Computed values

Si dangling bond (backed by three O) with added Br near the interface of SiO2 on Si0.75Ge0.25(001) strained to Si, in the amorphous SiO₂, 3.6 Å away from interface 2 by HSE06 (remark: one site in one model; the site was built around H, so may be tight; a lower structure may be missing; not checked against measurements) -> energy required to remove the Br atom to a free neutral atom at fixed defect charge 0 4.19 eV, binding energy relative to an isolated Br atom (positive if bound) with the Fermi level at the valence band maximum of Si₀.₇₅Ge₀.₂₅ 4.19 eV, BE w.r.t. free Br atom (positive = bound, midgap EF in Si₀.₇₅Ge₀.₂₅) 4.19 eV, energy released on binding a free Br atom with the Fermi level at the bottom of the Si₀.₇₅Ge₀.₂₅ conduction band 4.19 eV